{"compound": "amorphous Zn50Ge24W20Ga6 oxide", "method": "r²SCAN", "remark": "a learned potential made the glass", "static k value": 10.6}
{"compound": "amorphous Sb23Ge15Se62", "method": "r²SCAN", "remark": "a learned potential made the glass", "static k value": 16.2}